Calculated properties

Compound & Space group & Theory & Lowest optical phonon at the zone centre (negative if imaginary) [cm⁻¹] \\
\hline
Ca$_{3}$ZrCAs$_{2}$ & #187 & MACE-MPA-0 (machine-learned potential) & 55.84 \\